Crystal, Space group, Functional, Theoretical bandgap energy [eV]
Zn3Se2Te, Imm2, HSE03, 1.89